Simulation summary

compound, case, theory, remark, "shortest interfacial Al-H bond, adsorbate Al to substrate H [Å]", "largest Al-Cl bond length change, adsorbed minus free molecule [Å]", "largest Al-C bond length change, adsorbed minus free molecule [Å]", "largest C-H bond length change, adsorbed minus free molecule [Å]"
"AlMeCl2 adsorbed on Si0.5Ge0.5(100)-(2×1), with one H on each dimer atom", "coverage 0.82 per nm², intact", r2SCAN+rVV10, one random arrangement of the alloy, 1.83, 0.041, 0.010, 0.002